[LAK + Landauer transport] interstitial C at the asymmetric 33.6° grain boundary (-2 -13 5)/(-3 -3 2) (Σ33) in bcc Mo, site ranked 72 of 76 from the most stable by a learned potential, 0.72 solute atoms per nm² (remark: the same calculation in r2SCAN missed its lab check on pure metals' clean boundaries): RA_doped − RA_clean = 0.036 fΩ m², area-normalized resistance = 0.922 fΩ m², average probability that an electron coming from the (2̄ 1̄3 5) grain is reflected = 52.2 %, average probability that an electron coming from the (3̄ 3̄ 2) grain is reflected = 51.7 %, area-normalized Landauer conductance = 0.5634 ×10¹⁵ S/m²